Calculated properties

| Crystal | Case | Method | Remark | Apparent activation barrier, referenced to the gas-phase reactant [eV] |
|---|---|---|---|---|
| the reaction IrH(PF3)4* → IrH(PF3)3* + PF3* on Ir(111) precovered with 5.0 O per nm² | 1.61 nm² cell | optB88-vdW//rev-vdW-DF2 | the same calculation in rev-vdW-DF2 missed its lab check on clean surfaces' barriers; any barrier to entering the layer is left out; the saddle is mainly another motion than the bond's breaking | -0.06 |
| the reaction chd* → cyclo[CH2CHCHCHCHCH]* + H* on Ru(0001) precovered with 2.9 CH2CHCH2 per nm² | 1.02 nm² cell, chd: 1,3-cyclohexadiene | optB88-vdW//rev-vdW-DF2 | the same calculation in rev-vdW-DF2 missed its lab check on clean surfaces' barriers; any barrier to entering the layer is left out | -1.28 |